First-principles data

CuSnO2 (P63/mmc) by r2SCAN meta-GGA -> crystal density 6.952 g/cm^3, mean nearest-neighbor separation 2.060 angstrom, unit cell dimension a 3.081 angstrom, lattice parameter c 12.45 angstrom, mean distance between the copper site and the 6 closest atoms 2.047 angstrom
CoFeSb (P4/nmm) by r2SCAN-L -> net magnetization 1.4 μB/atom
HfWNb2C4 (Pmmm) by r2SCAN+SOC -> calculated VBM–CBM gap 0.0 eV
Y3LuGa2B2 (Cm) by LAK (remark: doubtful: it includes the strain energy of another functional's geometry) -> mixing energy relative to Y3LuB4 and Y3LuGa4 in the Cm structure 206.1 meV per atom